Calculated properties

At the DFT-r2SCAN level, CoFe₃Ni₆Pt₂ (No. 6) shows a volume of 11.8 Å³ per atom. At the SG4 level, AlSe₄W (No. 12) shows an energy of formation of -0.43 eV per atom. According to DFT (LDA), the In_Mg defect (10-fold site) in Mg₄PtSn (No. 166) (6.25% In) (remark: doubtful: the k-mesh, or the interpolation on it, may be too coarse) has a density of states within about 0.4 eV of the Fermi level of 0.366 states/eV per atom. According to DFT-HSE06, the (100) surface of Sc2Ti2Ge2N (I4/mmm) (6.0 Å film) has a work function of 3.76 eV.